Computed values

thermal ALD of Ru on Ru(0001) from Ru(EtCp)(dmpd), then O2, then H2, doses: 10 Pa for 2 s then 100 Pa for 10 s then 100 Pa for 10 s, with 5 s purges, dmpd: 2,4-dimethylpentadienyl; a mean-field microkinetic model on optB88-vdW//rev-vdW-DF2 (worse than guessing on published processes) (remark: this model missed its lab check; the model has no sink for the precursor's carbon, so any that stays limits growth); T$_{min}$ of the ALD window (scan range 50–400 °C) 225 °C